Calculations on low-density amorphous InGaZnO4 (mass density 4.75 g/cm³) containing an H_i defect (168-atom supercell, sample 3) with HSE06 (relaxed in HSE06) + transition-state theory with r2SCAN prefactors (remark: a learned potential made the glass; the activation energy is too high, to judge by measurements) yield a log₁₀ D_eff (cm² s⁻¹) at 100 °C, accounting for trapping in charge state -1, with the Fermi level at the conduction-band minimum of -23.4, a log₁₀ D_eff (cm² s⁻¹) at 200 °C, accounting for trapping in charge state -1, with the Fermi level at the conduction-band minimum of -18.8, a log₁₀ D_eff (cm² s⁻¹) at 300 °C, accounting for trapping in charge state -1, with the Fermi level at the conduction-band minimum of -15.7 and a log₁₀ D_eff (cm² s⁻¹) at 400 °C, accounting for trapping in charge state -1, with the Fermi level at the conduction-band minimum of -13.6.